First-principles data

| Crystal | Space group | System | Theory | Remark | Result |
|---|---|---|---|---|---|
| a-In–Ga–Zn–O with cation ratio In:Ga:Zn = 5:1:6 | - | H atom (of a hydroxyl; nearest O at 0.998 and 1.63 Å; its O has Zn at 2.15 Å (which has 5 O), Zn at 2.20 Å (5 O), In at 2.25 Å (5 O), In at 2.61 Å (6 O)) at interstitial H (charge -1; as a hydroxyl; nearest metals Zn at 2.3 Å, Zn at 2.3 Å, Zn at 2.5 Å, In at 2.6 Å and Ga at 2.7 Å) | HSE06 on r2SCAN geometries | such values missed their lab check, which had only other elements; a learned potential made the glass; it may ionize in a larger cell; metals trap two of the electrons, and in HSE06 such forms are almost never as stable as charge +1; includes a lasting rearrangement of the glass | ²H C_Q 0.200 MHz; asymmetry η_Q of the quadrupole coupling tensor 0.07 |
| vacant O site with NH introduced, near the interface of amorphous Al2O3 on amorphous InGaZnO4 | - | 0.4 Å from interface 2 on the amorphous Al2O3 side | TASK | one site in one model; shallow levels aren't counted; the passivant doesn't stay bonded at the defect; includes a wider rearrangement of the stack; a charge that is stable in HSE06 wasn't tried in r2SCAN | equilibrium charge state for E_F = E_VBM of a-InGaZnO4 4 e; q at E_F = E_CBM of amorphous InGaZnO4 0.00 e |
| Ti-doped polar orthorhombic Hf0.5Zr0.5O2 (Pca2₁) with Ti on 12.5% of cation sites | - | (001) layer strained biaxially by +2%, random alloy modelled by a single Hf14Zr14Ti4O64 SQS, no domain walls, long axis as 1 and polarization direction as 3, fluorite taken as the nonpolar reference | GGA-PBEsol | not checked against measurements | elastic modulus C11 129 GPa; elastic modulus C22 324 GPa; elastic modulus C33 327 GPa; elastic modulus C23 92 GPa; elastic modulus C13 28 GPa; elastic modulus C12 21 GPa |
| the gas-phase dissociative ionization e⁻ + HfF(NH3) → HfF⁺ + NH3 + 2 e⁻ | - | - | CCSD(T)//ωB97X-D3(BJ) | not checked against measurements | 0 K thermochemical threshold energy 8.07 eV |
| Mo_6 on clean rutile TiO2(110) | - | prior to any reaction with the substrate | HSE06+D3(BJ)//r2SCAN+rVV10 | the same calculation in r2SCAN+rVV10 missed its lab check; the program warned about an electronic state; depends on the slab's thickness | energy of the heaped or upright form less the flat-lying form -1.03 eV |
| low-density amorphous InGaZnO4 (5.53 g/cm³) | - | O atom (bonded to 1 In and 2 Ga; 3.68 Å from the defect) at interstitial H (charge -1; as a hydroxyl; nearest metals Zn at 2.5 Å, Ga at 2.6 Å, In at 2.7 Å, Zn at 2.8 Å and Ga at 3.0 Å) | LAK on r2SCAN geometries | such values missed their lab check; a learned potential made the glass; the structure isn't a minimum in HSE06; metals trap two of the electrons, and in HSE06 such forms are almost never as stable as charge +1; includes a lasting rearrangement of the glass | ¹⁷O quadrupolar coupling constant C_Q 4.77 MHz |
| isolated slab with 5 metal-atom layers built from bulk antipolar Pbca HfO2 in the (211) orientation | - | indexed with a = 10.0 Å, b = 5.2 Å, c = 5.0 Å, clean slab biaxially strained by +3% | one-shot HSE06 on r2SCAN+rVV10 orbitals and geometries | this method missed its lab check; the k-mesh can miss a band edge | ionisation energy from the bulk band edge (face with the higher vacuum level) 8.23 eV; ionization energy from the bulk VBM at the surface with the lower vacuum level 7.53 eV |
| tetragonal (P42/nmc) HfO2 with Zr on 25% of the cation sites, with the dopants filling adjacent cation planes in turn, normal to the polar phase's a axis | - | stress-free, Hf24Zr8O64 cell | r2SCAN+rVV10 | not checked against measurements | Hill bulk modulus, B_H 206 GPa; VRH shear modulus 74 GPa |
| Ru(acac)2(CO)2 adsorbed on Ru(0001) precovered with 15.7 Si per nm² | - | 1.59 nm² cell, acac: acetylacetonate | optB88-vdW//rev-vdW-DF2 | the same calculation in rev-vdW-DF2 missed its lab check on clean surfaces; the search may have missed a lower arrangement of the layer; it binds differently on the clean surface | shift in adsorption energy vs. the clean surface (positive if weaker) 1.67 eV |
| chlorine-passivated (2×1) reconstruction of the silicon (001) surface, outside the reaction site | - | reaction C2H2(g) → C2H2* (addition to dangling bonds; one C atom bonds to each site) at the two atoms of one dimer (bare Ge and bare Ge), surface cell area 2.36 nm² | r2SCAN+rVV10 | - | zero-point energy correction to the activation energy from the adsorbed state -0.02 eV; ZPE(TS) − ZPE(separated reactants) 0.02 eV; ΔZPE_ads before reaction 0.04 eV; change in the product's energy relative to the separated reactants on including ZPE 0.13 eV |
| bare AlN(10-10) | - | etch step *NH2 + *NH → *N + NH3(g) (NH3 forming from NH2 and a neighbouring NH; once the site has reacted with 3 HF), 0.93 nm² cell | ωB97M-V//r2SCAN+rVV10 | not checked against measurements; a better way to the gas may need less; the initial surface may have a lower form | overall barrier including desorption (largest rise from any state to a later one) 4.92 eV |
| amorphous In-Ga-Zn oxide (In:Ga:Zn = 3:2:1) | - | O atom (bonded to 2 In and 2 Ga; 3.96 Å from the defect) at an O vacancy (charge 0; the missing O was bonded to 3 In and 1 Ga; nearest metals Ga at 1.4 Å, In at 1.8 Å, In at 2.3 Å, In at 2.9 Å and Ga at 3.7 Å) | HSE06 on r2SCAN geometries | such values missed their lab check; a learned potential made the glass; the structure isn't a minimum in HSE06 | ¹⁷O quadrupolar coupling constant C_Q 3.11 MHz |
| gas-phase reaction Pd(iPrCp)2 → Pd(iPrCp) + iPrCp | - | - | ωB97M-V//PBE0-D3(BJ) | not checked against measurements; a ground state's spin is unsure | bond strength as the dissociation enthalpy at T = 298 K 239.2 kJ mol⁻¹; ΔG_r at 298 K and 1 bar 175 kJ mol⁻¹; ΔG_r at 500 K and 1 bar 129 kJ mol⁻¹; ΔG_r at 700 K and 1 bar 84 kJ mol⁻¹ |
| h-BN | P6_3/mmc, No. 194 | complex of H at an interstitial site and a vacancy on the N sublattice, at the measured lattice, charge +1, spin 1/2, about Cs symmetry, nucleus: N with 3 B at 1.39 to 1.47 Å, 1.39 Å from the atom with the most spin, mean of 2 alike | r2SCAN on HSE06 geometries | this charge is never the stable one; in a test radical the isotropic part was over 25% off the all-electron value | isotropic part of the nitrogen-14 hyperfine tensor 10.5 MHz; ¹⁴N dipolar HFCC A_dip (A∥ = A_iso + 2A_dip) 2.06 MHz |
| gaseous ReBr4⁺ | - | triplet, cation of: rhenium tetrabromide | r2SCAN-D4//ωB97X-D3(BJ) | the singlet is spin-contaminated, so the true gap is probably about twice this | singlet energy relative to the triplet (without ZPE) 0.30 eV |
| the reaction cyclo[CH(SiI)CHCHCHCH]* → (Cp)* + SiI* on Si-terminated C54-TiSi2(111) | - | - | RPBE//rev-vdW-DF2 | - | activation energy (E_a) relative to the adsorbed reactant state 0.61 eV |
| aqueous cleavage of the Si-Si bond of SiH-Si at a corner of a ten-atom cage cut from silicon and capped with H, as on a (111) face (a cluster model of silicon) by HF | - | 1 M etchant, 3 more waters treated explicitly, associative channel | LC-ωPBE-D3(BJ)/SMD//B3LYP-D4 | this method missed its lab check; a structure keeps a stray imaginary mode | free energy ΔG of the reaction intermediate referenced to infinitely separated reactants (adduct, 25 °C) 89.1 kJ mol⁻¹ |
| MgO | - | vacancy on the Mg sublattice, charge +1, spin 3/2, about C2v symmetry, nucleus: O with 5 Mg at 2.12 to 2.23 Å, with the most spin, mean of 2 alike | PBEsol on HSE06 geometries | HSE06, which gave the structure, may spread the hole too far | ¹⁷O Fermi contact term -8.04 MHz; ¹⁷O dipolar hyperfine coupling T (A∥ = a_iso + 2T) -21.7 MHz; ¹⁷O quadrupolar coupling constant C_Q -7.50 MHz; spin density integrated over the atom's Voronoi cell 0.491 electrons |
| α-cristobalite SiO2(101) with OSiMe3 and OH coverages of 2.4 and 2.4 nm⁻² | - | C atom (in C7H6O; bonded to H and 2 C; one of 5 alike) of reacted benzaldehyde (turned into C8H9O (with CH3 from the slab, on Si)), at a coverage of 0.61/nm² | r2SCAN+rVV10 | one of several forms of this termination; other products may be lower | C-H bond distance 1.08 Å; carbon–carbon bond length 1.39 Å; vertical position with respect to the top non-H surface atom prior to adsorption -0.2 Å |
| Li+Zr co-substituted rocksalt GaN (cation-site fractions: 4.17% Li, 8.33% Zr) | - | σ = 0, single SQS configuration, Ga42Zr4Li2N48 | HSE06 on r2SCAN+rVV10 geometries | not checked against measurements | valence-band maximum relative to that of the wurtzite phase, aligned at the anions -0.16 eV; LUMO level relative to the wurtzite phase's LUMO, aligned at the anions -0.63 eV |
| the aqueous reaction Si(CH3)2(OSiH3)2 + H3PO4 → Si(CH3)2(OSiH3)(OP(O)(OH)2) + SiH3(OH) | - | undissociated molecules at 1 mol/L in pure water, no explicit solvent | PBE0-D3(BJ)/SMD//B3LYP-D4 | checked against only a few measurements | reaction free energy at 25 °C 5.4 kJ mol⁻¹ |
| amorphous In-Zn-O with In:Zn = 1:3 | - | In atom (neighbours O at 2.07, 2.08, 2.15, 2.17 and 2.31 Å; nearest metal Zn at 2.92 Å; 3.84 Å from the defect) at an O vacancy (charge +1; the missing O was bonded to 2 In and 2 Zn; nearest metals In at 1.8 Å, In at 2.3 Å, Zn at 2.5 Å, Zn at 2.9 Å and Zn at 2.9 Å) | r²SCAN | a learned potential made the glass; it may ionize in a larger cell; this form is never the stable one in HSE06 | s contribution to the local spin moment in the PAW sphere 0.003 electrons; p contribution to the atom's net spin in its projector augmented-wave (PAW) sphere 0.000 electrons; local d spin magnetization in the PAW sphere 0.000 electrons |
| one Y atom on free-standing graphene with a single C vacancy whose 3 rim atoms are replaced by N | - | - | r2SCAN+rVV10 | this method missed its lab check; the highest hop lies on one face, not in the crossing | relative energy of the permeation transition state (reference: isolated atom) -3.11 eV; ΔE_TS for passing through the sheet (ref. bulk Y) 1.22 eV; energy at the top of the pass-through path measured from the adatom state on the pristine monolayer -1.36 eV |
| the second transition state in the aqueous cleavage of the Si-Cl bond of Si(OSiH3)3-Cl (a cluster model of SiO2 with leftover Cl) by acid hydrolysis with H3O⁺ | - | 3 further explicit waters, etchant at 1 mol/L, associative path; at this point: Si-Cl breaks and H transfer | ωB97M-V/SMD//B3LYP-D4 | - | WBI of the Si–Cl bond to the leaving group 0.31; IAO-derived charge of the silicon center 1.85 e; intrinsic atomic orbital (IAO) charge of the departing chlorine -0.60 e |